DFT results

PET-MAD-S 1.6 (machine-learned potential) predicts that tetragonal Ta₄BP (space group I422) has a Ta₂B–Ta₂P mixing energy (I4/mcm endmembers as reference) of -40.72 meV atom⁻¹.